- MgO2Zn (P4/mmm), (110) slab, thickness t = 8.6 Å: DFT (LDA) specific surface energy 1.0 J/m^2
- orthorhombic nickel monosilicide (Pnma), (001) slab, thickness t = 11.0 Å: revPBE (remark: doubtful: it includes the strain energy of another functional's geometry) specific surface energy 1.7 J/m^2
- MnP-type palladium monosilicide (Pnma), (001) slab, thickness t = 12.1 Å: SevenNet-l3i5 (machine-learned potential) specific surface energy 1.2 J/m^2
- rock-salt AlAs (Fm-3m), (001) surface, 10.5 Å film: DFT-PBEsol specific surface energy 0.5 J/m^2
- thortveitite-type manganese(II) pyrovanadate, (110) slab, thickness t = 10.2 Å: MACE-MPA-0 (machine-learned potential) specific surface energy 0.5 J/m^2
- GeNi2Si (Pmn2_1), (010) slab, thickness t = 10.7 Å: DFT-PBE specific surface energy 1.6 J/m^2
- AlTaO4 (C2/m), (110) surface, 10.9 Å film: PET-OMat-S (machine-learned potential) specific surface energy 0.9 J/m^2
- CHf6N5 (C2/m), (100) slab, thickness t = 20.3 Å: DFT (LDA) (remark: doubtful: it includes the strain energy of another functional's geometry) specific surface energy 1.8 J/m^2
- Zn6As3BrCl2 (P31m), (10-10) surface, 12.3 Å film: DFT-PBEsol specific surface energy 0.1 J/m^2
- AlB2-type YB2 (P6/mmm), (11-20) surface, 9.8 Å film: PET-OMat-S (machine-learned potential) specific surface energy 1.9 J/m^2
- Ge6Pb2Si3Sn (P31m), (10-10) slab, thickness t = 12.4 Å: DFT-r2SCAN specific surface energy 0.6 J/m^2
- LaCuOSe (P4/nmm), (100) surface, 4.0 Å film: DFT-r2SCAN specific surface energy 0.7 J/m^2
- C3Ta2V (Immm), (001) slab, thickness t = 9.3 Å: PET-OMat-S (machine-learned potential) specific surface energy 2.9 J/m^2
- GaIn5Pt3 (I-4m2), (100) slab, thickness t = 4.5 Å: PET-OMat-S (machine-learned potential) specific surface energy 0.7 J/m^2
- L10 PdPt, (110) slab, thickness t = 13.6 Å: DFT-PBEsol specific surface energy 2.1 J/m^2
- HfZrO4 (hafnium zirconate) (I4_1/a), (110) slab, thickness t = 7.2 Å: DFT-PBE specific surface energy 0.9 J/m^2